{"compound": "monoclinic gallia", "system": "Cuᵢ center, q = +1", "method": "HSE06", "Cu–O interatomic distance (2 closest O neighbours) [angstrom]": 1.80, "Cu–O stretching force constant for the 2 nearest O neighbors [eV/Å²]": 17.7, "Cu–Ga interatomic distance (2 closest Ga neighbours) [angstrom]": 2.44, "Cu–Ga stretching force constant for the 2 nearest Ga neighbors [eV/Å²]": 4.0}